DFT results

compound & symmetry & case & theory & remark & result & measured \\
\hline
epsilon-Cu$_3$Sn & Pmmn, No. 59 & bismuth incorporated on the tin sublattice (Bi$_{\mathrm{Sn}}$), 12.5% Bi substitution & r2SCAN meta-GGA & - & unit-cell parameter a 4.287 angstrom; unit-cell edge length b 5.511 angstrom; c-axis lattice parameter 4.838 angstrom; mean distance between the dopant and its 12 nearest neighbours 2.837 angstrom; relative change in volume per atom 1.574 % & - \\
Fe$_2$Co & Fmmm, No. 69 & - & EAM (force field) & - & cell volume per atom 11.5 Å³/atom & - \\
dicobalt boride (Co$_2$B) & I4/mcm, No. 140 & - & DFT-LDA & - & net magnetic moment μ 0.52 μB per atom & saturation moment per atom = 0.507 μB (Al2Cu type, bulk magnetic measurements) \\
ZrSSe & P3m1, No. 156 & two-dimensional crystal, 3L & vdW-DF-C09 & - & calculated minimum direct energy gap 0.987 eV & - \\
ThMnSe$_3$ & Cmcm, No. 63 & phosphorus incorporated on the selenium sublattice (P$_{\mathrm{Se}}$) (5-fold site), 8.33% P substitution & GGA-PBEsol & not the ground state & N(E) within ~0.4 eV of E$_F$ 0.396 states/eV per atom; spin polarisation near the Fermi level 24.13 %; net spin magnetization integrated over the cell 17.16 Bohr magnetons; maximum site-projected spin moment 3.845 Bohr magnetons & - \\
BAlAsSb & R3m, No. 160 & - & MACE-MPA-0 (machine-learned potential) & - & cell volume per atom 21.0 Å³/atom & - \\
WN & P63/mmc & neutral W vacancy (site 1 of 2), 32-atom cell & GGA-PBEsol & - & mean outward NN displacement Δr around the defect 0.019 angstrom; largest host-atom relaxation distance 0.182 angstrom & - \\
strontium hydride bromide (SrHBr) & P4/nmm, No. 129 & chlorine incorporated on the bromine sublattice (Cl$_{\mathrm{Br}}$), 1 of 16 replaced & r2SCAN meta-GGA & - & energy of substitution -0.39 eV & - \\
Hf$_3$Ge$_2$(100) surface & P4/mbm, No. 127 & 7.1 Å thick & PET-OMat-S (machine-learned potential) & - & E$_{surf}$ 2.07 J m-2 & - \\
In2PSb & R-3m & - & GGA-PBE & - & unit-cell parameter a 4.002 angstrom; c-axis lattice parameter 21.68 angstrom; theoretical density 6.335 g/cc; mean nearest-neighbour distance 2.855 angstrom; shortest interatomic contact 2.770 angstrom & - \\
SrPbHfTiO6 & Pmmm & - & GGA-PBE & - & E$_{form}$ -2.84 eV atom⁻¹ & - \\
MoP & P-6m2 & (11-20) surface, 9.6 Å film & PET-OMat-S (machine-learned potential) & - & E$_{surf}$ 2.29 J m-2 & - \\
marcasite iron ditelluride(001) surface & - & 7.7 Å thick & optB88-vdW & doubtful: it includes the strain energy of another functional's geometry & E$_{surf}$ 1.12 J m-2 & - \\
thortveitite-type scandium disilicate & - & neutral scandium on the silicon site (Sc$_{\mathrm{Si}}$), pure-element reservoirs, 33-atom supercell & r2SCAN+rVV10 & doubtful: it includes the strain energy of another functional's geometry & defect formation enthalpy ΔH$_f$ 2.93 eV & - \\
Mn$_2$TiSnO$_6$ & R3, No. 146 & bismuth incorporated on the titanium sublattice (Bi$_{\mathrm{Ti}}$), 1 of 4 replaced & PBEsol+U & - & net spin magnetization integrated over the cell 1.001 Bohr magnetons; maximum site-projected spin moment 4.635 Bohr magnetons & - \\
cobalt (Co) & Fm$\bar{3}$m, No. 225 & - & GGA-PBE & - & unit-cell parameter a 3.523 angstrom; theoretical density 8.949 g/cc; mean nearest-neighbour distance 2.491 angstrom; shortest interatomic contact 2.491 angstrom & a = 3.55 Å (fcc (β), 293 K), density = 8.8 g/cm³ (fcc, 298 K) \\